## ZnO, +4.5% shear strain between [11-20] and [0001]
PET-MAD-S 1.6 (machine-learned potential) results
strain-induced change in total energy: 2.817 meV/atom
σ_shear: 1.698 GPa

## chalcopyrite MgSiN2, -2.25% uniaxial strain along [110]
PBE results
strain-induced change in total energy: 3.549 meV/atom
σ_uniaxial (tensile > 0): -4.673 GPa

## alpha-LiAlO2 (space group R-3m), -0.5% uniaxial strain along [0001]
RPBE results
strain-induced change in total energy: 0.160 meV/atom
σ_uniaxial (tensile > 0): -1.211 GPa

## Al2InGaO6 (space group R3), +1.6% uniaxial strain along [11-20]
PET-OMAD-S+D3(BJ) (machine-learned potential) results
strain-induced change in total energy: 2.311 meV/atom
σ_uniaxial (tensile > 0): 4.864 GPa

## PbHgTe2 (space group R3m), +2.4% biaxial strain in the (0001) plane
MACE-MPA-0+D3(BJ) (machine-learned potential) results
strain-induced change in total energy: 5.908 meV/atom
mean in-plane stress (negative in compression): 1.021 GPa

## cubic perovskite BaTiO3, -1.6% biaxial strain in the (001) plane
PET-OMat-S (machine-learned potential) results
strain-induced change in total energy: 6.696 meV/atom
mean in-plane stress (negative in compression): -5.278 GPa

## In3PAsSb (space group Cm), +2.4% biaxial strain in the (100) plane, other dimensions held
PBE results
strain-induced change in total energy: 11.90 meV/atom
mean in-plane stress (negative in compression): 2.398 GPa

## ZrS2, sheet, -0.75% uniaxial strain along a shortest lattice vector
PET-MAD-S 1.6 (machine-learned potential) results
strain-induced change in total energy: 0.555 meV/atom
uniaxial stress as force per unit width (positive for tension): -0.581 N/m

## Mg3Zn5O8 (space group Pm), +2% biaxial strain in the (001) plane, other dimensions held
WC results
strain-induced change in total energy: 8.825 meV/atom
mean in-plane stress (negative in compression): 5.533 GPa

## cubic LaAlO3 (space group Pm-3m), -2.4% biaxial strain in the (111) plane
PBEsol results
strain-induced change in total energy: 19.96 meV/atom
mean in-plane stress (negative in compression): -12.61 GPa

## Co2PdNi3 (space group P3m1), -3% biaxial strain in the (0001) plane
PET-OMat-S (machine-learned potential) results
strain-induced change in total energy: 29.95 meV/atom
mean in-plane stress (negative in compression): -14.52 GPa

## ordered Mg0.25Cd0.75O (space group P3m1), +1% uniaxial strain along [0001], other dimensions held
PET-OMAD-S (machine-learned potential) results
strain-induced change in total energy: 0.721 meV/atom
σ_uniaxial (tensile > 0): 1.516 GPa

## BaSrTi2O6 (space group P4/mmm), +1% uniaxial strain along [110]
rigid-ion Morse (force field) results
strain-induced change in total energy: 0.539 meV/atom
σ_uniaxial (tensile > 0): 1.375 GPa

## SnSSe, freestanding sheet, +4.8% biaxial strain in its plane
SCAN results
strain-induced change in total energy: 47.70 meV/atom
avg. in-plane σ2D (tension > 0): 3.469 N/m

## Hf2Zr2Si3Ge (space group Pm), +2.4% biaxial strain in the (001) plane
PET-MAD-S 1.6 (machine-learned potential) results
strain-induced change in total energy: 14.34 meV/atom
mean in-plane stress (negative in compression): 5.259 GPa

## ordered In0.75Ga0.25Se (space group P3m1), +2% biaxial strain in the (0001) plane, other dimensions held
PET-OMAD-S+D3(BJ) (machine-learned potential) results
strain-induced change in total energy: 6.227 meV/atom
mean in-plane stress (negative in compression): 1.792 GPa